Compound; Symmetry; System; Theory; Result
Na2GaAlO4; P-3m1; -; MACE-MPA-0 (machine-learned potential); formation energy per atom -2.01 eV atom⁻¹
cadmium chloride; -; two-dimensional (2D) nanosheet; PBEsol+D3; electron affinity 4.15 eV